At the r²SCAN+rVV10 level, monoclinic ordered Ba₃PI₁.₅Br₀.₅ (space group C2/m) shows an intraband plasma frequency of 2.85 eV, an RMS Fermi velocity of 5.48 ×10⁵ m/s, a product of resistivity and mean free path of 34.2 ×10⁻¹⁶ Ω m², an ω_p,min of 2.60 eV, a highest plasma frequency ω_p in any direction of 3.00 eV and a ρλ along the most favorable axis of 31.3 ×10⁻¹⁶ Ω m².
At the r2SCAN level, orthorhombic Pd₃PtBi₂ (space group Immm) shows an intraband plasma frequency of 4.20 eV, an RMS Fermi velocity of 4.67 ×10⁵ m/s, a product of resistivity and mean free path of 14.8 ×10⁻¹⁶ Ω m², an ω_p,min of 3.78 eV, a highest plasma frequency ω_p in any direction of 4.82 eV and a ρλ along the most favorable axis of 10.9 ×10⁻¹⁶ Ω m².